Calculated properties

Within PBEsol ΔSCF on r2SCAN+rVV10 geometries, an O atom (in a molecule with no bond to the surface; bonded to H and C; donating an H bond to O) of intact adsorbed HCOOH on trimethylsilylated α-cristobalite SiO$_{2}$(101) (2.4 OSiMe3/nm², 2.4 OH/nm²) (coverage 0.61 per nm²) (remark: its lab check passed, but had no case like this; one of several forms of this termination; at best metastable, as a reacted form is lower) is found to have an E$_{B}$(O 1s) (adsorbate-free surface E$_{vac}$ = 0, calibrated to one experimental line) of 538.83 eV and a ΔBE(O 1s) vs. the substrate peak of 1.61 eV.
Within r2SCAN ΔSCF on r2SCAN+rVV10 geometries, a surface O atom (bonded to H and 2 Hf; donating an H bond to O; level with the adsorbate-free surface's top heavy atom) beside reacted MeOH (split into CH3O (on Hf) and H (on O)) on clean monoclinic HfO$_{2}$(001) slab (coverage 0.95 per nm²) (remark: its lab check passed, but had no case like this; the surface is metastable, as it has a lower form; other products may be lower) is found to have an E$_{B}$(O 1s) (adsorbate-free surface E$_{vac}$ = 0, calibrated to one experimental line) of 537.44 eV, a ΔBE(O 1s) vs. the substrate peak of 1.39 eV, an O 1s initial-state shift vs. the substrate line of 0.42 eV and a final-state component of the O 1s CLS (referenced to the substrate line) of 0.97 eV.